Simulation summary

LuAlHfO5 (Amm2), at 6 GPa by DFT (LDA) => theoretical energy gap 3.4 eV
WAg (Cmme) by MS2 (remark: doubtful: it includes the strain energy of another functional's geometry) => formation energy 0.3 eV/atom
AlInO3 (R3c), -3% [11-20] uniaxial strain by MACE-MPA-0 (machine-learned potential) => V/N 10 A^3/atom
Au3Ga3Bi2 (Pmm2) by PET-OMAD-S (machine-learned potential) => bulk modulus K 69 GPa
2H-molybdenum disulphide, at 0.5 gigapascals by rev-vdW-DF2 => lattice parameter a 3.162 Å, crystal density 5.018 g/cm³, mean NN distance 2.408 Å, average Mo-site bond length (6 nearest neighbors) 2.408 Å [measured: MoS2 (2H, P63/mmc) at ambient pressure: a = 3.159, c = 12.307 Å; MoS2 (hexagonal, molybdenite, P63/mmc) at ambient pressure: density = 5.06 g/cm³ (288 K)]
TiTaW6 (Pmmm), under biaxial strain of +1.6% in the (001) plane by DFT (r2SCAN) => maximum first-shell W–neighbour separation r_max 2.794 Å, lattice strain Δd/d0 of the (001) planes -1.312 %
NbWMo3 (Fmm2), under biaxial strain of +1% in the (001) plane by MACE-MPA-0 (machine-learned potential) => strain-induced change in total energy 4.218 meV per atom, mean biaxial stress (tension positive) 4.087 GPa
ScIn3O6 (R3) by SevenNet-l3i5+D3(BJ) (machine-learned potential) => V/N 13 A^3/atom
WC-type niobium nitride (P-6m2) by vdW-DF-cx => minimum optical phonon frequency ω_min at the Γ point (imaginary modes negative) 525.2 cm-1
HfPtSe4 (C2/m), under biaxial strain of -1% in the (100) plane by rev-vdW-DF2 => V/N 23 A^3/atom
ScAl3O6 (Cm), under biaxial strain of +1.2% in the (100) plane by rigid-ion Morse (force field) => V/N 10 A^3/atom
SnCd2Zn3O6 (P3m1) by PET-OMat-S (machine-learned potential) (remark: without LO-TO splitting) => highest Γ-point phonon frequency 522 cm-1